Computed values

inward diffusion of F at the Ru/Si-terminated CsCl-type RuSi(110) surface, 1.4 F atoms/nm², from its most stable site on the surface to that up to 2.15 Å deep
functional: rev-vdW-DF2
remark: not checked against measurements; the shallow and deep sites lie at nearly one depth; rough, as the saddle is mainly a motion of other atoms; the saddle leads to a state with a displaced host atom
ZPE correction to the activation energy: 0 eV
pre-exponential factor at 300 °C: 1.4e+12 s⁻¹